First-principles data

Q: What does r²SCAN+rVV10//rev-vdW-DF2 give for the reaction HCHO* → HCO* + H* on Ru(0001) precovered with 1.3 dmpd per nm² (1.59 nm² cell, dmpd: 2,4-dimethylpentadienyl) (remark: the same calculation in rev-vdW-DF2 missed its lab check on clean surfaces' barriers; an adsorbed state may be short-lived)?
A: The reverse activation barrier from the separately adsorbed products is 0.64 eV.

Task: estimate the rev-vdW-DF2 result for the reaction SiCl3* → SiCl2* + Cl* on Ru/Si-terminated CsCl-type RuSi(110) precovered with 14.4 Si per nm² (0.97 nm² cell) (remark: this method missed its lab check on clean surfaces' barriers; the surface itself rearranges).
Answer: reverse activation barrier from the separately adsorbed products 0.63 eV

Q: What does rev-vdW-DF2 give for the reaction H2O* → OH* + H* on Mo(321) precovered with 2.4 (Cp) per nm² (1.67 nm² cell) (remark: this method missed its lab check on clean surfaces' barriers; the layer rearranges into a lower form than its reference; the layer has a lower arrangement that the search missed)?
A: The reverse activation barrier from the separately adsorbed products is 2.07 eV.

Q: What does RPBE//rev-vdW-DF2 give for the reaction H2O* → OH* + H* on Si-terminated tetragonal WSi2(112) precovered with 14.5 O per nm² (1.24 nm² cell) (remark: the surface itself rearranges; the layer rearranges into a lower form than its reference; the layer rearranges into a higher form than its reference, and a lower one may exist; the layer has a lower arrangement that the search missed; may include a further rebuilding of the surface; only an estimate, as no saddle converged)?
A: The reverse activation barrier from the separately adsorbed products is 2.52 eV.